{"formula": "Sc2InTi2N3", "sg": "P3m1, No. 156", "xc": "GGA-PBEsol", "resistivity ρ at 300 K [μΩ cm]": 62}
{"formula": "MgAg5Zn4", "sg": "C2221, No. 20", "xc": "r2SCAN meta-GGA", "crystallographic density D_x [g/cm^3]": 8.56, "decomposition energy (negative if stable) [meV/atom]": -9, "cohesion energy [eV atom⁻¹]": 2.29, "N(E_F) [per eV per atom]": 0.18}
{"formula": "K2B4O7 (potassium tetraborate)", "sg": "P-1, No. 2", "xc": "HSE06 hybrid DFT", "computed band-gap energy [eV]": 6.4}
{"formula": "BaPdHg", "sg": "P-6m2, No. 187", "xc": "r2SCAN meta-GGA", "computed band-gap energy [eV]": 0.0}